First-principles data

gaseous Al(OEt), name: ethoxoaluminium by r²SCAN-D4//ωB97X-D3(BJ) (remark: not checked against measurements) -> first vertical ionization energy 8.52 eV, adiabatic ionization energy 8.40 eV
gaseous Hf(OEt)3, name: triethoxohafnium by ωB97M-V//ωB97X-D3(BJ) (remark: not checked against measurements) -> first vertical ionization energy 6.10 eV, adiabatic ionization energy 5.79 eV, vertical electron affinity 0.27 eV, EA (adiabatic) 0.33 eV, vertical photodetachment energy of the anion 0.38 eV
gaseous IrFCl2, name: dichlorofluoroiridium by r²SCAN-D4//ωB97X-D3(BJ) (remark: not checked against measurements) -> first vertical ionization energy 9.75 eV, vertical electron affinity 2.76 eV, EA (adiabatic) 2.99 eV, vertical photodetachment energy of the anion 3.19 eV
gaseous ZrO, name: zirconium monoxide by r²SCAN-D4//ωB97X-D3(BJ) (remark: not checked against measurements; a ground state's spin is unsure; not a one-electron transition, so may not be a spectrum's first strong band) -> first vertical ionization energy 6.78 eV